Simulation summary

Pb4SSeTe2 in Pmm2 (+1.6% biaxial strain in the (010) plane, other dimensions held) was studied in mBJ+SOC (remark: doubtful), where its electron effective mass equals 0.11 mₑ.